DFT results

- MoB2Te4 [P-6m2]: r2SCAN+rVV10 B0 41 GPa
- Mn2TiO6 [Cm]: r2SCAN+U V/N 10.2 Å3/atom
- Tl4PdI6 [P4/mnc], (100) surface: r2SCAN+rVV10 surface formation energy 0.31 J/m2
- Zr3S2 [P63/mmc], (20-21) face: r²SCAN surface formation energy 1.72 J/m2